Computed values

Crystal	Space group	expt.	Method	Remark	Result
NaLi(BF4)2	#46	-	r²SCAN0	-	calculated minimum direct energy gap 12.04 eV; calculated density 2.54 g/cm³; energy above the lowest-energy combination of other phases 20 meV atom⁻¹
CaBeSiO4	Cc	-	r2SCAN	-	calculated minimum direct energy gap 6.03 eV
K5YO4	I-42m	-	HSE06	-	calculated minimum direct energy gap 3.83 eV
NaAuHfF6	#174	-	HSE06	-	calculated minimum direct energy gap 3.78 eV
K2PH2	#8	-	HSE06	-	calculated minimum direct energy gap 2.60 eV
RhO(OH)	#160	-	r²SCAN+rVV10	-	calculated minimum direct energy gap 1.87 eV
Cs3CuOTe	#11	-	r2SCAN	-	calculated minimum direct energy gap 1.82 eV
ScHfZrCl7	C2	-	HSE06	-	calculated minimum direct energy gap 0.52 eV
CsSnICl2	Cm	-	HSE06	-	calculated minimum direct energy gap 1.82 eV; calculated density 3.47 g/cm³; energy above the lowest-energy combination of other phases 16 meV atom⁻¹
PmNiO3	#11	-	r²SCAN+U	4f levels left out	calculated minimum direct energy gap 0.61 eV
Li11Bi2I5	#160	-	HSE06	-	calculated minimum direct energy gap 1.85 eV
Tl4SnS4	P-421c	Tl4SnS4 (P21/c): band gap = 2.0 eV	HSE06	-	calculated minimum direct energy gap 1.82 eV